{"formula": "clean anatase TiO₂(101)", "case": "intact adsorbed Mo(CO)6, areal coverage of 0.86 per square nanometer", "xc": "r2SCAN on r2SCAN+rVV10 geometries", "shift of the vacuum level by the adsorbate (relative to the adsorbate-free surface) [eV]": -0.60}
{"formula": "clean C54-TiSi₂(001) slab", "case": "surface Ti atom (bonded to 8 Si, and to F of the adsorbate; level with the adsorbate-free surface's top heavy atom) beside intact adsorbed octafluorocyclobutane, areal coverage of 0.64 per square nanometer", "xc": "r2SCAN on r2SCAN+rVV10 geometries", "remark": "the thin slab distorts; the surface is metastable, as it has a lower form; at best metastable, as a reacted form is lower", "Bader charge of Ti (ground state) [e]": 1.25, "Bader charge of Ti (with the core hole, counting its charge) [e]": 0.85}
{"formula": "a-InGaO (In:Ga = 3:1)", "case": "In atom (bonded to 4 O; 2.97 Å from the defect) at an O vacancy (charge +2; the missing O was bonded to 2 In and 1 Ga; nearest metals Ga at 2.0 Å, In at 2.5 Å, In at 3.0 Å, In at 3.2 Å and Ga at 3.4 Å)", "xc": "DFT-r2SCAN", "remark": "not checked against measurements; a learned potential made the glass; includes a lasting rearrangement of the glass; without the cell's charged background, about 0.2 eV higher per unit of positive charge; with the core hole its sign may differ", "initial-state In 1s binding-energy shift (relative to its element's mean in the defect-free film) [eV]": 0.21, "initial-state In 1s binding-energy shift (relative to the same atom without the defect) [eV]": 0.02}
{"formula": "hydrogenated amorphous silicon carbide (SiC:H) with 42% H (modelled as Si40C44H60)", "case": "reaction Si-H + H2S → Si-SH + H2 of one molecule with one Si-H bond, at one 1.49 Å bond picked for a low product, with the attacked Si bonded to 1 H and 3 C, and the leaving H to 1 Si", "xc": "transition-state theory on r2SCAN+rVV10", "remark": "not checked against measurements; the glass is a bond-switching model; no tunnelling or back reaction", "log10 of the prefactor in s⁻¹ (including the zero-point term, 25 °C)": 14.6, "log10 of the rate constant in s⁻¹ (once the molecule is beside the bond, 400 °C)": 3.7, "log10 of the rate per bond in s⁻¹ (in equilibrium with the gas at 1 bar, 400 °C)": -9.9, "log10 of the prefactor in s⁻¹ (including the zero-point term, 400 °C)": 13.6, "log10 of the rate constant in s⁻¹ (once the molecule is beside the bond, 900 °C)": 7.6, "log10 of the rate per bond in s⁻¹ (in equilibrium with the gas at 1 bar, 900 °C)": -3.4}
{"formula": "gas-phase dissociative electron attachment e⁻ + Mo(NtBu)Br → MoBr⁻ + NtBu", "xc": "CCSD(T)//ωB97X-D3(BJ)", "remark": "not checked against measurements; some of this molecule's thresholds have a large triples correction", "thermochemical threshold energy at 0 K [eV]": 3.57}
{"formula": "clean copper (110) surface", "case": "ordered monolayer of the amine C4H11N (R-NH2 → RNH2*, R = butyl), 1-molecule cell, 3.72 molecules/nm²", "xc": "BEEF-vdW on rev-vdW-DF2 geometries", "remark": "not checked against measurements; a thicker slab binds a little more weakly", "reaction energy per molecule (from the uncoated surface and the gas, negative if favourable) [eV]": -0.72}
{"formula": "4H-SiC(0001) terminated by OH at full coverage, one per top Si atom", "case": "reaction O-H* + WF6 → O-WF5* + HF (first ligand exchange), 0.98 nm² surface cell", "xc": "r2SCAN+rVV10", "remark": "on the hexagonally stacked one of this polytype's two terraces", "length of the new W-O bond in the product [Å]": 1.85}
{"formula": "the reaction CCCC(CF3)O* → CCCC(CF2)O* + F* on Al/Cu-terminated θ-CuAl2(101)", "xc": "r2SCAN+rVV10//rev-vdW-DF2", "remark": "the same calculation in rev-vdW-DF2 missed its lab check; the surface itself rearranges", "activation barrier from the adsorbed reactant [eV]": 0.49}
{"formula": "H₂_ads → 2 H_ads on Mo(321) (preadsorbed acac, 2.4 nm⁻²)", "case": "1.67 nm² cell, acac: acetylacetonate", "xc": "harmonic transition-state theory on optB88-vdW//rev-vdW-DF2", "remark": "the same calculation in rev-vdW-DF2 missed its lab check on clean surfaces' barriers; it may split as it lands", "log10 of the forward rate constant in s⁻¹ (200 °C)": 13.0, "log10 of the forward rate constant in s⁻¹ (300 °C)": 13.0, "log10 of the forward rate constant in s⁻¹ (400 °C)": 13.0}
{"formula": "Pt", "sg": "Fm-3m", "case": "kink in the B step (close-packed, with a triangular microfacet) on the (111) surface, unreconstructed, from the vicinal (13 15 7) surface with kinks 9.7 Å apart and terraces 8.0 Å wide, mean over the Pt atoms with 7 neighbours within 3.32 Å", "xc": "DFT-PBEsol", "outward displacement from the bulk site (normal to the vicinal surface) [Å]": -0.17, "mean change in its bond lengths from the bulk [%]": -2.8, "centre of its occupied d states (relative to the Fermi level) [eV]": -2.69}
{"formula": "amorphous Ga-Zn oxide (Ga:Zn = 1:1)", "case": "O atom (bonded to 1 Ga and 3 Zn; 3.25 Å from the defect) at an O vacancy holding one H (charge +1; as H on metal; the missing O was bonded to 2 Ga and 1 Zn; nearest metals Zn at 1.9 Å, Ga at 2.0 Å, Ga at 3.1 Å, Zn at 3.3 Å and Zn at 3.5 Å)", "xc": "DFT-r2SCAN", "remark": "such values missed their lab check; a learned potential made the glass", "quadrupole coupling C_Q of ¹⁷O [MHz]": 2.60, "field-gradient asymmetry η": 0.62}
{"formula": "alpha-quartz silicon dioxide", "sg": "#154", "case": "Al on the Si site adjacent to the K interstitial, charge +1, spin 1/2, about C1 symmetry, nucleus: Al with 4 O at 1.68 to 1.79 Å, part of the defect, 1.79 Å from the atom with the most spin", "xc": "r2SCAN on HSE06 geometries", "remark": "HSE06, which gave the structure, may spread the hole too far", "quadrupole coupling eQVzz/h of ²⁷Al [MHz]": 13.1, "net spin on the atom (in its Voronoi cell) [electrons]": -0.012}
{"formula": "α-germanium", "case": "substitutional B atom adjacent to the Li interstitial, at the measured lattice, charge 0, C3v symmetry, atom: the defect's Li, with 1 B and 9 Ge as neighbours", "xc": "DFT-r2SCAN", "remark": "may depend on the cell's size and k-points", "single-atom (Einstein) wavenumber (stiffest axis, with all other atoms held) [cm-1]": 372, "single-atom (Einstein) wavenumber (middle axis, with all other atoms held) [cm-1]": 369, "single-atom (Einstein) wavenumber (softest axis, with all other atoms held) [cm-1]": 349}
{"formula": "CoCl2(10-14) with one added CoCl2 unit", "case": "reaction Co* + Cl* + HBr(g) → CoBr* + HCl(g) at the added Co atom (originally bonded to 4 Cl), 1.49 nm² cell", "xc": "HSE06-D3(BJ)//r2SCAN+rVV10", "remark": "not checked against measurements", "reaction energy of the ligand's uptake [eV]": -0.17}
{"formula": "N replacing O near the interface of an amorphous Al₂O₃ layer on amorphous In₃GaZn₂O₈", "case": "distance to interface 1 = 0.2 Å, in a-Al₂O₃, Al coordination number 3", "xc": "DFT-HSE06", "remark": "one site in one model; this method missed its lab check; includes rebonding", "mass-weighted displacement ΔQ between the charge states (+1/-1) [amu^½ Å]": 11.9}
{"formula": "diffusion of the Ti self-interstitial along the Σ5 (210)[001] symmetric tilt grain boundary in rock-salt TiN", "xc": "RPBE", "remark": "not checked against measurements", "segregation energy from the same defect in bulk TiN (negative if bound) [eV]": -7.48}
{"formula": "the gas-phase ligand exchange InCl3 + SiH(CH3)3 → InHCl2 + SiCl(CH3)3", "xc": "transition-state theory with Eckart tunneling on PBE0-D3(BJ)//ωB97X-D3(BJ)", "remark": "not checked against measurements", "log10 of the rate constant in cm³ molecule⁻¹ s⁻¹ (100 °C, high-pressure limit)": -20.6, "log10 of the rate constant in cm³ molecule⁻¹ s⁻¹ (200 °C, high-pressure limit)": -19.3, "log10 of the rate constant in cm³ molecule⁻¹ s⁻¹ (300 °C, high-pressure limit)": -18.5, "log10 of the rate constant in cm³ molecule⁻¹ s⁻¹ (400 °C, high-pressure limit)": -17.9}
{"formula": "monoclinic gallia", "case": "Ti on the Ga site adjacent to a vacancy on the O sublattice, CN(Ga site) = 6 O at 2.00 Å on average, CN(O site) = 4 Ga at 2.01 Å on average, total moment 1 μ_B in the +2 charge state and 0 μ_B in the +1 charge state, using the metastable structure of the +1 charge state", "xc": "DFT-HSE06", "remark": "one charge is never the lowest (negative U); it has rearranged away from the named sites; the pair isn't bound at some charges; the host also self-traps holes; such energies were too low in their lab check", "vertical emission energy if radiative (hole capture at charge +1) [eV]": 1.24}
{"formula": "a shorted capacitor of wurtzite Zn0.67Mg0.33O (0001) between Zr-ended ZrB2(0001) electrodes", "case": "8 cation planes thick, ordered alloy with zigzag chains of the rarer cation, AlB2-type ZrB2 strained to fit the film, single domain", "xc": "RPBE on r2SCAN+rVV10 geometries", "remark": "not checked against measurements; an interface reacted; sensitive to the k-mesh; carriers spilled into the film in r2SCAN+rVV10, so barriers and fields reflect a pinned band edge, not the interface", "out-of-plane electric field in the film (negative if it opposes the polarization) [MV/cm]": 4.7}
{"formula": "AlH(C₂H₅)₂ + SiH₄ → AlH₂(C₂H₅) + SiH₃CH₂CH₃ (gas-phase ligand exchange)", "xc": "ωB97X-D3(BJ)", "reaction entropy at 298 K and 1 bar [J/(mol K)]": 22.1, "zero-point contribution to the reaction enthalpy [kJ/mol]": 1.8}
{"formula": "W (wolfram)", "sg": "#223", "case": "Pt diffusing by the vacancy mechanism, W-site substitutional–vacancy pair, vacancy also on the W site", "xc": "DFT-r2SCAN", "remark": "not checked against measurements", "migration barrier (in all three dimensions) [eV]": 3.68, "top of the highest hop in which the guest moves (above the lowest guest-vacancy pair) [eV]": 3.05, "solute-vacancy binding energy (positive if they attract) [eV]": 0.45}
{"formula": "bare (001) surface of the monoclinic polymorph of HfO₂", "case": "ordered monolayer of the thiol C6HF5S (R-SH → RS* + H*, R = pentafluorophenyl, H* on a surface anion), 2-molecule cell, 3.79 molecules/nm²", "xc": "BEEF-vdW on rev-vdW-DF2 geometries", "remark": "this kind of calculation missed its lab check; such changes were mostly too negative; the surface may rebuild to a lower form", "change in work function on coating (the step in the vacuum level, with no band bending) [eV]": 0.65}
{"formula": "Ta₂O₅ (amorphous, 4.7 surface OH per nm²)", "case": "N atom (in C12H29N3Ta; bonded to 2 C and Ta; one of 2 alike) of the adsorbed product of the step O-H* + Ta(NtBu)(NEt2)3 → O-Ta(NtBu)(NEt2)2* + HNEt2, areal coverage of 0.79 per square nanometer", "xc": "HSE06 ΔSCF on r2SCAN+rVV10 geometries", "remark": "its lab check passed, but had no case like this; one small patch, and a learned potential made the glass; the surface is metastable, as it has a lower form; the product may have lower forms", "core-level N 1s binding energy (from the vacuum level of the adsorbate-free surface, calibrated to one measured line) [eV]": 401.81}
{"formula": "scission of the Si-N bond of Si(NH₂)F₂-N(SiH₃)₂ (a Si3N4 model cluster) by H₂PO₄⁻ in aqueous solution", "case": "3 additional explicit water molecules, 1 M etchant, associative mechanism", "xc": "PBE0-D3(BJ)/SMD//B3LYP-D4", "remark": "this method missed its lab check", "Gibbs energy of the fourth intermediate relative to the separated reactants (adduct, 25 °C) [kJ/mol]": -32.5, "Gibbs energy of the fifth transition state relative to the separated reactants (H transfer, 25 °C) [kJ/mol]": -18.4, "Gibbs energy of the fifth intermediate relative to the separated reactants (adduct, 25 °C) [kJ/mol]": -30.3, "Gibbs energy of the sixth transition state relative to the separated reactants (Si-N breaks, 25 °C) [kJ/mol]": -9.8, "Gibbs energy of the product complex relative to the separated reactants (25 °C) [kJ/mol]": -55.8}